DFT results

Compound	Symmetry	Theory	Result
francium ytterbium fluoride Fr2YbF6	P-62m	r²SCAN	5d orbital population per Yb atom (occupied states) 1.0; normalized first moment of the occupied Yb 5d projected density of states about EF -2.47 eV; 4f orbital population per Yb atom (occupied states) 12.7; normalized first moment of the occupied Yb 4f projected density of states about EF -1.91 eV; 2p orbital population per F atom (occupied states) 5.6; normalized first moment of the occupied F 2p projected density of states about EF -1.42 eV
CaAl2SiO6	C2/c	r²SCAN	calculated band-gap energy 5.03 eV
intermetallic NiCu6Ga	I4/mmm	r²SCAN	bulk modulus B 165 GPa
Li8N2Se	I41md	r²SCAN	B/G ratio 1.38; vl 6.85 km/s; speed of sound (transverse waves) 4.15 km/s; average acoustic velocity 4.59 km/s; characteristic Debye temperature Θ 613 K; minimum lattice thermal conductivity 1.7 W/mK
Sr2ZnNpS5	Cmc21	r²SCAN	E_f -1.93 eV atom⁻¹
strontium silver copper fluoride Sr2AgCuF8	P-1	r2SCAN+U	4d orbital population per Ag atom (occupied states) 9.3; centroid of the occupied Ag 4d PDOS (E_VBM = 0) -2.43 eV; 3d orbital population per Cu atom (occupied states) 9.1; centroid of the occupied Cu 3d PDOS (E_VBM = 0) -3.17 eV; 2p orbital population per F atom (occupied states) 5.7; centroid of the occupied F 2p PDOS (E_VBM = 0) -2.89 eV
La3Ag3Al	C2/m	r²SCAN	Ag–Al nearest-neighbor distance 2.62 Å; distance between nearest silver atoms 2.86 Å; La–Ag nearest-neighbor distance 3.22 Å
Tl4BiCl7	C2/m	r2SCAN+rVV10	me*[010] 0.10 m₀